First-principles data

formula	symmetry	system	functional	result
B1 MgO	-	substitutional N on the O site adjacent to the H interstitial (N_O–H_i)	PBE0	pair binding energy (> 0 is attractive) for N_O^{0} + H_i^{+} → (N_O–H_i)^{+} 0.88 eV; pair binding energy (> 0 is attractive) for N_O^{-} + H_i^{+} → (N_O–H_i)^{0} 2.56 eV; pair binding energy (> 0 is attractive) for N_O^{-} + H_i^{-} → (N_O–H_i)^{2-} -0.33 eV
CuC2S2O6F6(001) slab	P-1	terminated by 2 F, with F beneath, from the bulk band edges	DFT-HSE06	IP 8.57 eV
skutterudite NdOs4Sb12	-	neutral Os vacancy defect (Vac_Os), Os-rich	DFT-r2SCAN	E_f 1.36 eV
SrNiGe3(100) slab	I4mm	SrNiGe3-terminated, with SrNiGe3 beneath	DFT-r2SCAN	E_vac − EF 3.77 eV